{"formula": "CaLaMgSn", "sg": "F-43m", "xc": "r²SCAN", "ratio of absorption cross-section to particle volume for a small sphere suspended in water at wavelengths of 400 to 700 nm [μm²/μm³]": 15, "ratio of absorption cross-section to particle volume for a small sphere suspended in water at wavelengths of 700 to 1350 nm [μm²/μm³]": 5.8}
{"formula": "GdTa3O9", "sg": "Pnma, No. 62", "xc": "HSE", "calculated minimum direct energy gap [eV]": 4.32, "calculated energy gap including spin-orbit interaction [eV]": 4.28}
{"formula": "Ba7BiSe5", "sg": "Cmcm, No. 63", "xc": "r2SCAN+rVV10", "d ln M/d ln V": 0.02, "bulk modulus B [GPa]": 33.5}
{"formula": "Ta6Ru5Rh", "sg": "C2/m, No. 12", "xc": "r²SCAN", "mean atomic volume [Å^3/atom]": 15.7}
{"formula": "BaMgZnO3", "sg": "Cmcm", "xc": "r²SCAN", "valence-band separation E_v1 − E_v2 [eV]": 0.05}
{"formula": "Sc3CSb", "sg": "Cmcm", "xc": "r²SCAN", "imaginary dielectric function ε_2 (interband only) at 3 eV": 12, "imaginary dielectric function ε_2 (interband only) at 5 eV": 9.4}
{"formula": "C14H13AgF6N5P", "sg": "P-1, No. 2", "xc": "r2SCAN+rVV10 shifted to the HSE06 gap", "n(0)": 1.78, "high-frequency dielectric constant": 3.16, "index of refraction at 589 nm": 1.86, "long-wavelength Δn": 0.520, "birefringence at a wavelength of 589 nm": 0.654, "Abbe no.": 11}
{"formula": "RuRh5", "sg": "Cmmm", "xc": "r²SCAN", "4d-projected electron count per Ru site in the occupied bands": 7.1, "ruthenium 4d band centre (filled states only, Fermi level at zero) [eV]": -3.13, "4d-projected electron count per Rh site in the occupied bands": 8.1, "rhodium 4d band centre (filled states only, Fermi level at zero) [eV]": -3.20}